Calculations on CeAgSi2 (Cmcm, No. 63) with HSE06 yield a net moment of 0.2 μB/atom. With vdW-DF2, we obtain for KOsOCl4 (C2/m, No. 12) a density of states within about 0.2 eV of the Fermi level of 0.954 states/eV per atom.